crystal, space group, method, volume [Å³ per atom]
RhPtSn, Pnma, DFT (r2SCAN), 16